DFT results

- tetragonal Mg6GaSn (P4/mmm): r2SCAN ρλ product along the least favorable axis 11.5 ×10⁻¹⁶ Ω m²
- orthorhombic Y2Ir3Al5 (Cmc2_1): r2SCAN ρλ product along the least favorable axis 50.5 ×10⁻¹⁶ Ω m²
- tetragonal Fe5Ir (P4/mmm): r2SCAN ρλ product along the least favorable axis 13.6 ×10⁻¹⁶ Ω m², current spin polarization 41 %
- monoclinic Mo2Cr3B4 (P2_1/c): r2SCAN ρλ product along the least favorable axis 22.5 ×10⁻¹⁶ Ω m²
- monoclinic NbNi2S3 (P2_1/m): r²SCAN+rVV10 ρλ product along the least favorable axis 106 ×10⁻¹⁶ Ω m²
- orthorhombic Co2Rh3Pt3 (Pmmm): r2SCAN ρλ product along the least favorable axis 7.32 ×10⁻¹⁶ Ω m², current spin polarization 13 %
- Zr6IrPt (I4/mmm): r2SCAN ρλ product along the least favorable axis 15.2 ×10⁻¹⁶ Ω m²
- monoclinic Hf2Ta3Ge4 (P2_1/c): r2SCAN ρλ product along the least favorable axis 24.7 ×10⁻¹⁶ Ω m²
- orthorhombic TaVCoPt (Pmmm): r2SCAN ρλ product along the least favorable axis 18.4 ×10⁻¹⁶ Ω m²
- tetragonal Fe5NiIr4 (P4/mmm): r2SCAN ρλ product along the least favorable axis 18.8 ×10⁻¹⁶ Ω m²
- monoclinic Ca2Pt2Sn3 (C2/m): r2SCAN ρλ product along the least favorable axis 21.3 ×10⁻¹⁶ Ω m²
- rhombohedral Ni3Zn2Sn2 (R3m): r2SCAN ρλ product along the least favorable axis 11.4 ×10⁻¹⁶ Ω m²
- triclinic Ta6S (P-1): r2SCAN ρλ product along the least favorable axis 42.1 ×10⁻¹⁶ Ω m²
- Pa2CH2 (P-3m1): r2SCAN ρλ product along the least favorable axis 21.2 ×10⁻¹⁶ Ω m²
- tetragonal Sr2AgIn8 (P4/mmm): r2SCAN ρλ product along the least favorable axis 17.4 ×10⁻¹⁶ Ω m²
- orthorhombic Sc3Ni4Ge2Si2 (Immm): r2SCAN ρλ product along the least favorable axis 34.4 ×10⁻¹⁶ Ω m²